LDA on r²SCAN+rVV10 geometries gives an unsupported (100) nanosheet comprising 8 cationic layers of t-HfO2 (P42/nmc) (indexed on a 3.6 × 3.6 × 5.2 Å cell, with 1 NH3 taken up on each face per 37 Å² cell) (remark: not checked against measurements; it may have no barrier to the lower form; only metastable) a surface formation energy (mean of both faces, relative to the crystal and free NH3 at 0 K) of 0.99 J/m² and a ΔE vs. bulk m-phase (P21/c) and free NH3 at 0 K of 399.9 meV per cation.
LDA on r²SCAN+rVV10 geometries predicts that a free-standing (101) slab of monoclinic (P21/c) ZrO2 with 5 cation layers (bare) (remark: not checked against measurements) has a surface formation energy (mean of both faces) of 1.86 J/m², a ΔE vs. bulk monoclinic (P21/c) of 962.9 meV per cation and a size of the vacuum-level shift from one face to the other of 0.00 eV.